the aqueous cleavage of the Si-C bond of Si(OSiH3)(OH)2-CH3 (a cluster model of a low-k organosilicate) by OH⁻, 3 further explicit waters, etchant at 1 mol/L, associative path | DLPNO-CCSD(T)/CBS//B3LYP-D4 plus ωB97M-V/SMD solvation (remark: this method missed its lab check; B3LYP-D4 and ωB97M-V disagree, so the saddle may be misplaced) | Gibbs energy of activation at 25 °C taken as the largest increase from the reactants or any preceding minimum 128.9 kJ mol⁻¹ | log10 of the reaction rate per bond in 1/s from the Eyring equation at 25 °C with 1 M etchant -9.8
ZrCl4 adsorbed on clean Si(100)-(2×2), primitive cell, buckled dimers, coverage 0.85 per nm², reacted: split into ZrCl2 (on Si) and 2 × Cl (on Si), 2 Zr-Cl bonds opened | rev-vdW-DF2//r2SCAN+rVV10 (remark: the same calculation in r2SCAN+rVV10 missed its lab check; other products may be lower) | adsorption energy of the reacted state relative to the gas-phase molecule (negative if exothermic) -2.21 eV
α-cristobalite SiO2(101) with 4.9 single silanols per nm², reaction Zr-O-H* + HfCl4 → Zr-O-HfCl3* + HCl (next cycle's ligand exchange; following O-H* + ZrCl4 → O-ZrCl3* + HCl and then O-ZrCl3* + H2O → O-ZrCl2(OH)* + HCl and then O-ZrCl2(OH)* + H2O → O-ZrCl(OH)2* + HCl and then O-ZrCl(OH)2* + H2O → O-Zr(OH)3* + HCl; the grafted Zr is bonded to one O and one OH of the surface), 1.63 nm² cell | RPBE//r2SCAN+rVV10 (remark: r2SCAN+rVV10 missed its lab check on barriers; a lower path may exist) | activation barrier from the adsorbed state 1.09 eV | TS energy vs. separated reactants 0.38 eV | reverse barrier from the adsorbed products 0.06 eV | maximum uphill energy along the full pathway through desorption, from any state to any later one 1.09 eV
monoclinic (P21/c) Hf0.5Zr0.5O2 with Mg on 3.12% of the cation sites and compensating vacancies on 1.56% of the O sites, clamped to the polar phase's (111) plane at -1% biaxial strain, in its own lowest orientation, one quasi-random Zr16Hf15MgO63 cell | r2SCAN+rVV10 (remark: not checked against measurements; the monoclinic phase is strongly distorted) | energy above the polar Pca2_1 film 31.5 meV per formula unit
Ti-substituted Pbca ZrO2 (antipolar orthorhombic), Ti/(all cations) = 6.25%, coherent with the (001) plane of the polar phase at 0% biaxial strain, in its own most stable orientation, one SQS supercell (Zr30Ti2O64) | r2SCAN+rVV10 (remark: not checked against measurements) | energy above the polar Pca2_1 film -8.9 meV per formula unit
reaction Rh(CH3C(O)CHC(CH2)O)(acac)2* → Rh(acac)2* + CH3C(O)CHC(CH2)O* on Rh(111), acac: acetylacetonate | harmonic transition-state theory on optB88-vdW//rev-vdW-DF2 (remark: the same calculation in rev-vdW-DF2 missed its lab check on barriers) | log₁₀ of the forward rate constant k_f (s⁻¹) at 200 °C 5.0 | log₁₀ of the forward rate constant k_f (s⁻¹) at 300 °C 6.6 | log₁₀ of the forward rate constant k_f (s⁻¹) at 400 °C 7.8 | log10 of the reverse rate constant in s⁻¹ at 300 °C, per site at unit coverages 2.9
amorphous mixed oxide of indium, gallium and zinc in the atomic proportions 1:3:2, O atom (bonded to 2 Ga and 1 Zn at 1.87 to 1.96 Å), quenched, defect-free, sample ID 2 | r2SCAN with semicore states (remark: such values missed their lab check; a learned potential made the glass) | nuclear quadrupole coupling constant C_Q of ¹⁷O 5.40 MHz
layered hexagonal (held flat) AlN with Sc on 16.7% of the cation sites, clamped to the wurtzite phase's (0001) plane at -1% biaxial strain, one quasi-random Al40Sc8N48 cell | r2SCAN meta-GGA (remark: not checked against measurements) | energy referenced to the wurtzite film 413.8 meV per formula unit
hydroxylated monoclinic ZrO2(-111), with 2.3 terminal OH, 2.3 bridging OH and 2.3 H2O per nm², reaction O-H* + HfCl4 → O-HfCl3* + HCl (first ligand exchange), 1.33 nm² cell | r2SCAN+rVV10 (remark: this method missed its lab check on barriers; a higher saddle may lie on the way; a lower path may exist) | energy of the transition state with respect to the infinitely separated reactants -1.34 eV | reverse barrier from the adsorbed products 0.98 eV
reaction Ni(Me-amd)2* → Ni(CH3NC(CH2)NCH3)(Me-amd)* + H* on Si-terminated NiSi2(111), Me-amd: N,N'-dimethylacetamidinate | rev-vdW-DF2 | C-H bond length in the transition state (breaking bond) 1.52 Å | transition-state imaginary-mode wavenumber with immobile slab atoms, sign dropped 998 1/cm | total net Bader charge of the adsorbed species in the TS geometry -1.89 e | ZPE difference between transition state and initial state -0.17 eV
hydrogen-passivated Si0.5Ge0.5(100)-(2×1) surface with a single H on every dimer atom, reaction Ge-H* + PH3 → Ge-PH2* + H2, lateral cell area: 1.22 nm² | r2SCAN+rVV10 (remark: this method missed its lab check on barriers; one random arrangement of the alloy) | E_a from the adsorbed state 2.13 eV | apparent activation energy relative to the separated reactants 1.90 eV
bare Ru(0001) surface, reaction Hf(MeCp)2Me(OMe) → C14H19HfO* + H* (by C-H scission; Hf(MeCp)2Me(OMe) = methoxo(methyl)bis(methylcyclopentadienyl)hafnium) at a full inhibitor layer of aniline (bound by aniline → C6H6N* + ½ H2; 1.9 per nm²), lateral cell area: 1.57 nm² | optB88-vdW//r2SCAN+rVV10 (remark: not checked against measurements) | apparent activation energy relative to the separated reactants -0.37 eV | E_a from the adsorbed state 0.83 eV | change in transition-state energy due to the inhibitor (inhibited − uninhibited, most favorable site on each) 1.20 eV | reaction energy before product desorption, relative to the separated reactants -1.12 eV
3C-SiC, Zn_Si, minimum-energy configuration at every charge state | DD-r2SCAN (remark: not checked against measurements) | trace of the relaxation volume tensor for q = -2, E_F at the VBM 5.9 Å^3 | relaxation volume ΔV_rel of the -2 charge state, Fermi energy at the conduction band edge 6.5 Å^3 | biaxial strain coefficient of the formation energy ((001) plane, tensile strain positive) in charge state -2, Fermi energy at the valence-band maximum -117 meV/% | linear coefficient of E_f(ε) for uniaxial stress in the [110] direction, ε > 0 in tension, charge state -2, ε_F at the VBM -62 meV/%
bromine adatom on the HfSi (210) facet terminated by Si (axis convention b < c < a) | detailed balance with unit sticking on rev-vdW-DF2 (remark: this method missed its lab check on binding energies) | log10 of the thermal desorption rate constant k_des in s⁻¹ at 200 °C -23.1 | log10 of the thermal desorption rate constant k_des in s⁻¹ at 300 °C -16.6 | log10 of the thermal desorption rate constant k_des in s⁻¹ at 400 °C -12.1
SrPtSi in P213, r2SCAN structure | r2SCAN + SOC | Fermi velocity averaged over the Fermi surface 5.85 ×10⁵ m/s
SiBr4 adsorbed on Si-terminated C54-TiSi2(111) | detailed balance with unit sticking on rev-vdW-DF2 (remark: this method missed its lab check on binding energies) | log10 of the thermal desorption rate constant k_des in s⁻¹ at 200 °C 12.2 | log10 of the thermal desorption rate constant k_des in s⁻¹ at 300 °C 12.8 | log10 of the thermal desorption rate constant k_des in s⁻¹ at 400 °C 13.3
isolated neutral Ca–Cr atom pair, zero of energy at infinitely separated atoms, lowest electronic state obtained | scalar-relativistic Hartree-Fock (remark: not checked against measurements) | potential energy of interaction with the atoms 0.5 Å apart 944.0 eV | potential energy of interaction with the atoms 0.6 Å apart 545.4 eV | potential energy of interaction with the atoms 0.7 Å apart 304.2 eV | potential energy of interaction with the atoms 0.8 Å apart 181.0 eV | potential energy of interaction with the atoms 0.9 Å apart 118.1 eV | potential energy of interaction with the atoms 1 Å apart 78.64 eV
*O3 → *O2 + *O over Cu(111) | rev-vdW-DF2 (remark: this method missed its lab check; it probably has a faster way to split) | activation energy from the adsorbed reactant 0.03 eV | E_TS relative to the gas-phase reactant -2.40 eV
fluorinated α-phase Al2O3(0001) with 15.3 F per square nanometre, reaction Al(acac)2* + F* + Sn(acac)2(g) → Al(acac)3* + SnF(acac)(g) at a top Al atom (originally bonded to 3 O and 3 F), lateral cell area of 1.37 nm² | RPBE//r2SCAN+rVV10 (remark: not checked against measurements; a state may be metastable) | reaction energy for uptake of the ligand 0.53 eV
isolated neutral S–Os atom pair, most stable electronic state found | scalar-relativistic r2SCAN | highest occupied molecular orbital energy at a separation of 1.3 Å -5.00 eV | highest occupied molecular orbital energy at a separation of 1.4 Å -4.65 eV | highest occupied molecular orbital energy at a separation of 1.5 Å -4.48 eV | highest occupied molecular orbital energy at a separation of 1.6 Å -4.41 eV | highest occupied molecular orbital energy at a separation of 1.8 Å -5.05 eV | highest occupied molecular orbital energy at a separation of 2 Å -5.38 eV
hexagonal AlN in P6_3mc, Tl replacing Al at the I_2 fault, (0001) plane,, charge state 0 | HSE06 on r2SCAN geometries (remark: not checked against measurements) | E_seg at the site nearest the fault plane, negative for binding -0.316 eV
amorphous In-Ga-Zn oxide (In:Ga:Zn = 2:2:1), O atom (neighbours Ga at 1.86 Å (which has 4 O), Zn at 2.01 Å (4 O), In at 2.11 Å (6 O)), defect-free, quenched sample 2, 1 eV broadening, energy scale calibrated to ZnO's measured peak | LAK with a full core hole on r2SCAN geometries (remark: not checked against measurements; a learned potential made the glass) | cross section at the 1st of 3 maxima in the O K-edge NEXAFS spectrum 0.97 Mb | O K-edge absorption cross section at the 2nd of 3 peaks 0.91 Mb | peak absorption cross section σ_peak at the oxygen K edge (3rd peak out of 3) 0.71 Mb
V_Si near the interface of a pseudomorphic Si0.75Ge0.25 epilayer on Si(001), 2.0 Å into Si from interface 1, 4-fold Si-coordinated site | HISS (remark: one site in one model; shallow levels aren't counted; a nearby site is lower; a lower state of another sort isn't counted) | thermodynamically stable charge state for E_F at the Si0.75Ge0.25 valence band maximum 1 e | stable charge q at the Si0.75Ge0.25 conduction-band edge Fermi level position -2 e
amorphous InGaZnO4 of low density (5.24 g/cm³), O atom (neighbours Ga at 1.87 Å (which has 4 O), Zn at 1.90 Å (4 O), Zn at 1.91 Å (4 O)), defect-free, quenched sample 4, 1 eV broadening, energy scale calibrated to ZnO's measured peak | r2SCAN with half a core hole (remark: not checked against measurements; a learned potential made the glass) | cross section at the 1st of 4 maxima in the O K-edge NEXAFS spectrum 1.16 Mb | O K-edge absorption cross section at the 2nd of 4 peaks 0.94 Mb | peak absorption cross section σ_peak at the oxygen K edge (3rd peak out of 4) 0.62 Mb | O K-edge absorption cross section at the 4th of 4 peaks 0.44 Mb
gaseous InMeI2⁻, doublet, anion of: diiodo(methyl)indium | ωB97X-D3(BJ) | zero-point energy 0.982 eV | lowest harmonic vibrational frequency 42 1/cm | max. harmonic vib. freq. 3149 1/cm
tetragonal Ti2N in P4_2/mnm, Cu_N | r2SCAN meta-GGA (remark: not checked against measurements) | solution energy of Cu relative to bulk Cu and N2 7.23 eV
reaction [Ru(NH3)4(H2O)2]³⁺ + NH3 ⇌ [Ru(NH3)5(H2O)]³⁺ + H2O in aqueous solution | ωB97M-V/C-PCM//B3LYP-D4 with no outer waters (remark: the same calculation in ωB97M-V/SMD missed its lab check) | lg K for complex formation at 25 °C 9.2
Br-covered Mo(110) at a coverage of 7.2 Br atoms/nm², starting from the clean surface, removal of one surface atom as MoBr5(g), lateral cell area of 0.84 nm² | r2SCAN+rVV10 (remark: not checked against measurements; an upper bound) | E_rem, lowest value among the sites found, any ligands sourced from the surface 11.98 eV
the Σ3 (112)[1-10] symmetric tilt grain boundary in CsCl-type IrAl | r2SCAN meta-GGA | closest Al-Al approach 2.67 Å | min. Al-Ir interatomic distance, d_min 2.53 Å | closest Ir-Ir approach 2.73 Å
amorphous mixed oxide of indium, gallium and zinc in the atomic proportions 4:1:1, O atom (bonded to 3 In and 1 Zn; 3.21 Å from the defect) at interstitial H (charge -1; as a hydroxyl; nearest metals Ga at 2.5 Å, In at 2.6 Å, In at 2.7 Å, Ga at 2.8 Å and In at 3.1 Å) | r2SCAN meta-GGA (remark: not checked against measurements; a learned potential made the glass; metals trap two of the electrons, and in HSE06 such forms are almost never as stable as charge +1; includes a lasting rearrangement of the glass; without the cell's charged background, about 0.2 eV higher per unit of positive charge; with the core hole its sign may differ) | initial-state contribution to the O 1s binding energy shift from the average over O atoms in the defect-free film 0.03 eV | initial-state O 1s core-level shift (CLS) from the same atom's binding energy in the pristine structure -0.10 eV
hexagonal MoP in P-6m2, free-standing (10-10) nanofilm (thickness 0.84 nm), [0001] transport at 300 K, asymmetrically terminated film of 6 atomic planes, P-terminated top side decorated with ordered N adatoms at an areal density of 9.7 nm⁻² | RPBE on rescaled r2SCAN geometries (remark: not checked against measurements) | ballistic conductance divided by width (G_b/W) 6.53 G₀/nm | ballistic conductance per unit area 0.598 ×10¹⁵ S/m² | (G_bal/A)/(G_bal/A)_bulk 0.811 | conductivity normalised by its bulk value at the same constant τ 0.901 | ballistic conductance relative to the clean film along the same crystal direction 0.791
Mg and Mo co-doped wurtzite AlN (12.5% and 4.17% of cation sites, respectively), fully relaxed, one Al40Mg6Mo2N48 SQS, lowest unconstrained polarization switching pathway found for 48 f.u. | r2SCAN+rVV10 (remark: not checked against measurements) | polarisation switching barrier 73.6 meV per formula unit